First-principles data

TlBaAg2Te4 [Cmcm], no spin
functional: r2SCAN
energy of formation: -0.67 eV/atom

YSiTe3 [P-31m], (0001) surface
functional: r2SCAN+rVV10
surface energy: 0.13 J/m2